First-principles data

KLiSeCl6 (space group P312) by r²SCAN+rVV10 → average volume of potassium atoms by Bader partitioning 21.7 Å³, average volume of lithium atoms by Bader partitioning 3.5 Å³, average volume of selenium atoms by Bader partitioning 13.5 Å³, average volume of chlorine atoms by Bader partitioning 32.4 Å³
MgPdIn3 (space group P21/c, No. 14) by r2SCAN → electronic density of states at the Fermi level N(EF) 0.39 per eV per atom